At the DFT (r2SCAN) level, Al3 Cu1 Rh2 (space group #123) shows a near-Fermi-level density of states (DOS, window half-width ≈ 0.2 eV) of 0.220 states/eV per atom, a direction-averaged ωp of 4.829 eV, a Drude plasma frequency for light polarized in the basal plane of 4.657 eV, an ωp ∥ c of 5.154 eV, a direction-averaged ρλ of 16.94 10⁻¹⁶ Ω m² and a ρλ perpendicular to the c-axis of 19.72 10⁻¹⁶ Ω m².